Simulation summary

Q: What does GGA-PBE give for tetragonal ordered InP₀.₅As₀.₅ (space group P-4m2)?
A: The lattice constant a is 4.284 Å, the lattice parameter c is 6.062 Å, the calculated density is 5.007 g cm⁻³, the average nearest-neighbor distance ⟨dNN⟩ is 2.610 Å, the minimum first-shell distance around P is 2.595 Å and the distance from P to its farthest first-shell neighbor is 2.595 Å.